We ran r2SCAN meta-GGA on Sb_Ge at a Lomer edge dislocation in Ge [Fd-3m] (Burgers vector 1/2⟨110⟩, line along ⟨110⟩, glide plane (001), core structure: 5/7 ring, one defect per 16.1 Å of line) (remark: the crystal between the cell's cores is strongly sheared) and found that its nearest-neighbour distance of Sb in the bulk, charge state +1 is 2.63 Å and its Löwdin charge of Sb in the bulk, charge state +1 is 0.37 e.

We ran r2SCAN meta-GGA on substitutional Sb on the Al sublattice at an anti-phase boundary on (110) in AlAs [F-43m] (laterally displaced from the ideal structure, net charge 0 e (e > 0)) and found that its nearest-neighbor distance of Sb on the site nearest the fault plane is 2.638 Å, its nearest-neighbor distance of Sb far from the fault is 2.745 Å and its relaxation volume far from the fault is 18.7 Å³.

We ran r2SCAN meta-GGA on an interstitial Sb atom in organosilicate glass (SiCOH) with a single methyl group per Si (in the -1 charge state, mean over the most stable site of each cell) (remark: this method missed its lab check; the glass is a bond-switching model) and found that its nearest-neighbour distance from Sb is 2.22 Å.

We ran r2SCAN meta-GGA on Sb substituting for Si at the 90° Shockley partial in Si [Fd-3m] (Burgers vector 1/6⟨112⟩, line along ⟨110⟩, glide plane (111), core structure: glide set, with the double-period reconstruction, one defect per 15.4 Å of line) and found that its nearest-neighbour distance of Sb in the bulk, charge state +1 is 2.56 Å and its Löwdin charge of Sb in the bulk, charge state +1 is 0.34 e.

We ran DFT (PBEsol) on substitutional Sb on the Cu site at the 1/2⟨110⟩ 60° dislocation in Cu [Fm-3m] (1/2⟨110⟩(111) slip system, dislocation line along ⟨110⟩, one defect every 7.6 Å along the dislocation) and found that its shortest interatomic distance to Sb in the bulk crystal is 2.58 Å and its Löwdin atomic charge on Sb (bulk) is -0.73 e.

We ran r2SCAN meta-GGA on an extra Sb atom in porous organosilicate dielectric (SiCOH) with 2 CH3 : 3 Si (in the -1 charge state, mean over the most stable site of each cell) (remark: this method missed its lab check; the glass is a bond-switching model) and found that its nearest-neighbour distance from Sb is 2.21 Å.

We ran DFT (PBEsol) on substitutional Sb on the Ir site at the 1/2⟨110⟩ 60° dislocation in Ir [Fm-3m] (1/2⟨110⟩(111) slip system, dislocation line along ⟨110⟩, one defect every 8.1 Å along the dislocation) and found that its nearest-neighbor distance of Sb at the dislocation core is 2.65 Å, its Löwdin charge on Sb at the dislocation core is 0.11 e, its separation between the most favourable binding site and the centre of the dislocation core is 4.3 Å and its excess Voronoi volume of its most stable site in the clean dislocation core is 8.2 %.